First-principles data

a C vacancy near the interface of SiO2 on 4H-SiC(1-100), 5.6 Å into the 4H-SiC from interface 1, at a site bonded to 4 Si / HISS (remark: one site in one model; shallow levels aren't counted) / stable defect charge in the n-type limit (E$_F$ = E$_{CBM}$) of 4H-SiC: -2 e